Simulation summary

When Ta₂Ir₅Co (Amm2, #38) (biaxially strained by +1% in the (001) plane) is calculated with r²SCAN, the lattice constant a is 4.461 Å, the lattice constant b is 5.565 Å, the lattice constant c is 9.442 Å, the density is 19.58 g/cm³, the mean distance to the nearest neighbour is 2.691 Å and the shortest distance from Co to its first shell of neighbours is 2.683 Å.

We ran HSE on BaNiO2 (P3121) and found that its largest spin moment on one atom is 1.685 μB.